Simulation summary

Calculations on ZnI2O6 (P21/c, no. 14) with r2SCAN+rVV10 yield a shear modulus of elasticity of 20 GPa and a Young's modulus of elasticity of 51 GPa.

Calculations on Sn3Te4 (R-3m, no. 166) with rev-vdW-DF2 yield a mean atomic volume of 32 Å3/atom.

Calculations on BiCa5LiS2F10 (I4mm, no. 107) with DFT (r2SCAN) yield a volumetric mass density of 3.86 g cm⁻³, a formation energy with respect to competing phases of 31 meV per atom and a crystal binding energy relative to isolated atoms of 5.02 eV/atom.

With DFT (r2SCAN), we obtain for the (213) surface of NbW2 (I4/mmm) a γ_surf of 3.4 J/m².

With r2SCANh, we obtain for Sn2LiKTe3 (P63/mmc, no. 194) a total magnetic moment per atom of 0.0 Bohr magnetons per atom.

With r2SCAN+rVV10, we obtain for CsPdH3 (Immm) an E_form of -0.2 eV/atom.

Calculations on CoMg2B6 (Pmma, no. 51) with DFT-PBEsol yield a shear modulus of elasticity of 153 GPa and a Young's modulus of elasticity of 361 GPa.

Calculations on Au3AsS3 (R3c, no. 161) with r2SCAN+rVV10 yield a shear modulus of elasticity of 13 GPa and a Young's modulus of elasticity of 35 GPa.